Task: estimate the HSE06 on r2SCAN geometries result for BP (F-43m) with a substitutional beryllium concentration of 2.7×10²¹ cm⁻³ (6.25% of the boron sublattice) (neutral dopants on a regular lattice, r2SCAN cell of the dopant-free crystal, SOC off) (remark: not checked against measurements).
Answer: free-hole-to-acceptor ratio p/N_A 1 and computed band gap E_g of the undoped host 1.962 eV

Task: estimate the HSE06 ΔSCF result for an O atom (bonded to 1 H at 1.00 Å, 1 C at 1.49 Å and 1 Si at 1.90 Å; bonded to the added H; 0.6 Å into the amorphous SiO2 from the interface) at an O vacancy with added H (charge +1; 0.7 Å into the amorphous SiO2 from the interface) in a stack of SiO₂ on (11-20)-oriented SiC (4H polytype) (remark: atoms' shifts narrowly missed their lab check; one small model of the interface; the passivant doesn't stay bonded at the defect).
Answer: O 1s chemical shift relative to the same atom in the absence of the defect 3.03 eV